According to a learned potential, Te-As-Se glass (25 at.% As and 24 at.% Se, balance Te) has a mass density of 5.158 g/cc, an atomic number density ρ_0 of 30.23 atoms/nm³ and an average CN of 2.38.
At the r²SCAN+rVV10 level, Ge-Se-Te-As glass (28 at.% Se, 28 at.% Te and 12 at.% As, balance Ge) (remark: a learned potential made the glass) shows a mass density of 4.870 g/cc, an E of 20.3 GPa, a mean coordination number (MCN) of 2.75, a mean bond length of 2.521 Å and a ΔE_f of -0.0423 eV/atom.
At the DFT (r2SCAN) level, W-Y-Zr-Al glass (20 at.% Y, 17 at.% Zr and 12 at.% Al, balance W) (remark: a learned potential made the glass) shows a mass density of 10.61 g/cc, a mean coordination number (MCN) of 12.3, a mean bond length of 3.056 Å and a ΔE_f of 0.240 eV/atom.
According to r²SCAN+rVV10, amorphous Sn37Zn34Ga29 oxide (remark: a learned potential made the glass) has a mass density of 6.037 g/cc, an E of 111 GPa, an average cation coordination of 5.09, a mean bond length of 2.004 Å and a ΔE_f of -1.78 eV/atom.
According to r²SCAN+rVV10, hafnium silicon titanium aluminum oxide glass (Hf0.72Si0.13Ti0.08Al0.07O1.965) (remark: a learned potential made the glass) has a mass density of 7.707 g/cc, an E of 133 GPa, an average cation coordination of 5.87, a mean bond length of 2.033 Å and a ΔE_f of -3.55 eV/atom.
At the r²SCAN+rVV10 level, La-Ti-O glass (cation ratio La:Ti = 90:10) (remark: a learned potential made the glass) shows a mass density of 5.938 g/cc, an E of 72.9 GPa, an average cation coordination of 6.23, a mean bond length of 2.415 Å and a ΔE_f of -3.64 eV/atom.
According to r²SCAN+rVV10, IGTO glass (Ga:Sn:In = 37:33:30) (remark: a learned potential made the glass) has a mass density of 6.295 g/cc, an E of 120 GPa, an average cation coordination of 5.45, a mean bond length of 2.041 Å and a ΔE_f of -1.85 eV/atom.
According to r²SCAN+rVV10, Ge-Te-In glass (32 at.% Te and 19 at.% In, balance Ge) (remark: a learned potential made the glass) has a mass density of 5.719 g/cc, an E of 45.5 GPa, a mean coordination number (MCN) of 3.57, a mean bond length of 2.700 Å and a ΔE_f of -0.0196 eV/atom.
According to r²SCAN+rVV10, Zn-Ge-O glass (cation ratio Zn:Ge = 78:22) (remark: a learned potential made the glass) has a mass density of 5.229 g/cc, an E of 82.2 GPa, an average cation coordination of 4.21, a mean bond length of 1.940 Å and a ΔE_f of -1.62 eV/atom.
At the r²SCAN+rVV10 level, HfSiAlON glass (21.5 at.% Hf, 13.3 at.% Si, 4.3 at.% Al, 30.4 at.% O and 30.4 at.% N) (remark: a learned potential made the glass) shows a mass density of 7.147 g/cc, an E of 166 GPa, an average cation coordination of 5.14, a mean bond length of 2.001 Å and a ΔE_f of -2.39 eV/atom.
At the DFT (r2SCAN) level, Co-B-Fe glass (34 at.% B and 13 at.% Fe, balance Co) (remark: a learned potential made the glass) shows a mass density of 7.773 g/cc, a mean coordination number (MCN) of 11.8, a mean bond length of 2.334 Å and a ΔE_f of -0.0412 eV/atom.
According to r²SCAN+rVV10, HfAlON glass (27 at.% Hf, 9 at.% Al, 57 at.% O and 7 at.% N) (remark: a learned potential made the glass) has a mass density of 8.353 g/cc, an E of 151 GPa, an average cation coordination of 5.86, a mean bond length of 2.060 Å and a ΔE_f of -3.36 eV/atom.
According to r²SCAN+rVV10, Hf-Y-O glass (cation ratio Hf:Y = 78:22) (remark: a learned potential made the glass) has a mass density of 8.503 g/cc, an E of 134 GPa, an average cation coordination of 6.37, a mean bond length of 2.155 Å and a ΔE_f of -3.77 eV/atom.
At the DFT (r2SCAN) level, amorphous Co89Zr11 (remark: a learned potential made the glass) shows a mass density of 8.572 g/cc, a mean coordination number (MCN) of 12.6, a mean bond length of 2.589 Å and a ΔE_f of 0.00961 eV/atom.
At the r²SCAN+rVV10 level, amorphous Hf36Zr26Nb20Al18 oxide (remark: a learned potential made the glass) shows a mass density of 6.495 g/cc, an E of 129 GPa, an average cation coordination of 6.08, a mean bond length of 2.054 Å and a ΔE_f of -3.43 eV/atom.
At the r²SCAN+rVV10 level, indium zinc tin gallium oxide glass (In0.57Zn0.22Sn0.13Ga0.08O1.455) (remark: a learned potential made the glass) shows a mass density of 6.491 g/cc, an E of 106 GPa, an average cation coordination of 5.25, a mean bond length of 2.097 Å and a ΔE_f of -1.74 eV/atom.